DFT results

compound, space group, system, observed, functional, remark, result
ordered HfGe0.5Si0.5O4, I-4m2, "tantalum-on-germanium substitution (TaGe), 1 out of 4", -, r²SCAN, -, net spin magnetisation per cell 1 μ_B; highest spin magnetic moment among all atomic sites 0.250 μ_B
boron nitride (BN), Fmm2, -, "BN (hexagonal, P63/mmc): formation enthalpy = -60.7 kcal/mol (298 K, combustion calorimetry)", PBE, doubtful: it includes the strain energy of another functional's geometry, formation energy from the elements -1.3 eV atom⁻¹